antiperovskite La3InC by DFT-r2SCAN -> ΔEf -0.46 eV atom⁻¹
Ti3VC4 (R-3m, No. 166) by DFT-r2SCAN -> bulk modulus K 278 GPa
sodium monophosphide (P212121, No. 19) by DFT-r2SCAN -> largest principal value of the r2SCAN BTE lattice thermal conductivity tensor at room temperature 1.35 W m-1 K-1
La2IrO6 (P42/mnm, No. 136) by r2SCAN with the gap of HSE06, with independent particles -> imaginary refractive index k of the film at 248 nm 0.14, film refractive index at 248 nm 1.90
NaTlS2 (Pna21) by r2SCANh -> calculated direct band gap 2.09 eV, calculated Eg^SOC 2.08 eV, crystallographic density Dx 4.30 g/cm^3, decomposition energy (negative if stable) -13 meV/atom
Zr2Fe3Si (P63/mmc), (10-12) surface by DFT-r2SCAN -> surface formation energy 2.38 J m-2
TiRuSi (Cm), no spin by DFT-r2SCAN -> crystallographic density Dx 6.95 g/cm^3, cohesion energy 6.14 eV atom⁻¹, DOS at the Fermi level 0.357 per eV per atom
FeCo4Al3 (Im-3m, No. 229) by DFT-r2SCAN -> volume per atom 11.3 Å³/atom
Sr3Al8 (Immm) by DFT-r2SCAN -> lowest zone-center optical phonon frequency 31 cm⁻¹, highest Γ-point phonon frequency without LO–TO splitting 366 cm⁻¹
ordered Sn0.875Si0.125O2 (Immm, No. 71) by DFT-r2SCAN -> bulk modulus K 213 GPa
ordered Hg0.5Zn0.5Te0.25S0.75 (C2, No. 5) by r2SCAN+rVV10 -> volume per atom 24.2 Å³/atom
Mn6RuRh (P4/mmm, No. 123), j: 0.85, double counting: fixed, bands: r2scan, kelvin: 600 by r2SCAN+DMFT at 600 K with J = 0.85 eV and a fixed double counting, paramagnetic, with an assumed rate for phonons -> DMFT-calculated dc resistivity in the PM phase at 600 K 120 μΩ-cm, paramagnetic DMFT Seebeck coefficient at 600 K -4 μV K⁻¹